Computed values

| crystal | space group | system | functional | average electron effective mass [m₀] |
|---|---|---|---|---|
| monoclinic Ga2Ge2O7 | P21/c | - | r2SCAN, without spin-orbit coupling, over all directions | 0.32 |
| cubic CaO2 | Pa-3 | - | r2SCAN, without spin-orbit coupling, over all directions | 4.66 |
| hexagonal AsLiSr | P63/mmc | - | r2SCAN+rVV10, without spin-orbit coupling, over all directions | 0.45 |
| triclinic AgBr3GaH2Si3 | P-1 | - | r2SCAN, without spin-orbit coupling, over all directions | 0.39 |
| monoclinic Hf3In2O9 | C2 | carriers: electrons | HSE06 with spin-orbit coupling where it matters, over all directions | 0.46 |
| Mg9Zn2GaSe12 | Cm | - | r2SCAN, without spin-orbit coupling, over all directions | 0.56 |
| tetragonal AgCsKNbS4 | I-4 | - | r2SCAN+rVV10 | 0.79 |
| BeGa23Nb5PO48 | Cm | - | r2SCAN, without spin-orbit coupling, over all directions | 2.18 |